First-principles data

Cs₂MoSiN₄ (F4̄3m, #216), temperature: 300 / r²SCAN / r2SCAN Boltzmann-transport lattice thermal conductivity κ_l along the best-conducting direction at room temperature: 7.17 W/mK / average lattice thermal conductivity κ_L at room temperature without isotope scattering (Boltzmann transport equation, r2SCAN): 7.26 W/mK / Γ_4ph/Γ_total of heat-carrying phonons at room temperature (r2SCAN, BTE): 13.1 % / mean free path above which phonons carry half of the heat at room temperature (Boltzmann transport, r²SCAN): 6.8 nm / κ_ph,a (300 K, r2SCAN BTE): 7.17 W/mK / BTE-calculated b-direction phonon thermal conductivity κ_ph at room temperature in r2SCAN: 7.17 W/mK
Sr₆Ca₂YO₉ (P3̄m1, #164) / phonons alone in r2SCAN, at 300 K / electron λ_mfp (300 K, r2SCAN, any SOC correction applied): 5.9 nm / electron-phonon resistivity ρ_e-ph at room temperature: 127.88 μΩ cm
Ag₃Ge₅P₆ (I4̄3m, #217), (111) slab / r²SCAN (remark: may be polar) / E_surf: 0.91 J/m²
Be4GeTe5 (P3m1) / r2SCAN+rVV10 / density ρ: 5.26 g/cm3 / energy relative to the most stable decomposition products: 45 meV per atom / crystal binding energy relative to isolated atoms: 3.55 eV per atom
FeSeS (Pbca, #61) / HSE / calculated smallest direct band-gap energy E_g,dir: 2.26 eV
WBSe₃ (P3̄m1, #164) / r2SCAN+rVV10 / mean atomic volume: 18.9 Å^3/atom
Zn₂Ru₅Te₁₂ (Pmn2₁, #31), gap: HSE06, wavelength: 365, period: 100, width: 30, height: 150 / Meep, on r2SCAN+rVV10 with the gap of HSE06 / extinction ratio of the wire grid at 365 nm: 56.2 dB / wire-grid polarizer transmittance at 365 nm: 57 %
La₅Ir₂B₆ (R3̄m, #166) / r²SCAN / E_form: -0.56 eV per atom
K₂Ge₂S₅·H₂O (P1, #1) / r²SCAN / shear modulus G: 6 GPa / Young's modulus: 14 GPa
InGaS₂ (P6₃mc, #186) / HSE / minimum direct CB1–CB2 splitting near the CBM (HSE06, up to 5 eV): 0.51 eV / limited electron density-of-states effective mass (HSE06): 0.21 mₑ
LaRhSi (P213) / r²SCAN / bulk modulus: 106 GPa
TlBiTe₂ (R3m, #160), temperature: 300 / Boltzmann equation in r2SCAN+rVV10 / average lattice thermal conductivity at room temperature from the Boltzmann transport equation with r2SCAN: 0.74 W/mK / 300 K lattice thermal conductivity (LTC) in the lowest-κ direction from r2SCAN Boltzmann transport calculations: 0.65 W/mK / κ_L anisotropy (max/min) at room temperature from the r²SCAN phonon BTE: 1.21 / mean relative spectral width of the phonon modes at room temperature from Boltzmann transport theory at the r²SCAN level: 4.05 % / proportion of κ_L due to wave-like phonon tunnelling at room temperature (Boltzmann equation, r2SCAN): 11.76 %
PdPt₂Al₆ (P3̄m1, #164) / GGA-PBEsol / density ρ: 7.12 g/cm3 / D(E_F): 0.39 per eV per atom
GaVO₄ (Cmcm, #63) / r²SCAN / E_form: -2.33 eV per atom
Li₂CaTiO₄ (I4̄2m, #121) / r²SCAN / shear modulus G: 37 GPa / Young's modulus: 97 GPa
DyHg₂ (P6/mmm, #191) / Meep, on r2SCAN / image contrast of the mask's dense lines: 94.0 % / mask ΔBF between two pitches: 17.5 nm
Tl2SiF6 (Fm-3m) / HSE / calculated smallest direct band-gap energy E_g,dir: 6.05 eV / calculated band gap including spin-orbit coupling: 5.82 eV
Ga3AlN4 (Pmn21), (010) surface / r²SCAN / VBM depth below vacuum: 5.91 eV
Ni(NO₃)₂ (P2₁/c, #14) / r2SCAN+U / shear modulus G: 27 GPa / Young's modulus: 66 GPa
Mg₇Mn₃V₃O₁₃ (R3, #146) / r²SCAN / net spin moment: 0.00 μB per atom
Ti₆IrNbO₁₆ (C2/m, #12) / r²SCAN / shear modulus G: 107 GPa / Young's modulus: 280 GPa
Ag₃Zn₄Ga (P6̄m2, #187) / r2SCAN, from the Fermi surface / directionally averaged Drude plasma energy: 7.49 eV
Hf2Co2SnSb (I-42d) / r²SCAN / E_form: -0.51 eV per atom
CaBi₄Ti₄O₁₅ (Cmc2₁, #36) / HSE / mean atomic volume: 12.6 Å^3/atom